Computed values

With TASK, we obtain for a Ge vacancy near the interface of pseudomorphic Si0.5Ge0.5 on Si(001) (z = 4.9 Å into Si0.5Ge0.5, with z = 0 at interface 1, site surrounded by 2 Ge and 2 Si nearest neighbours) (remark: one site in one model; the same calculation in HSE06 missed its lab check) a thermodynamic charge-state transition energy (0/-1) from the valence band top of Si0.5Ge0.5 of 0.27 eV and a thermodynamic charge-state transition energy (-1/-2) from the valence band top of Si0.5Ge0.5 of 0.31 eV.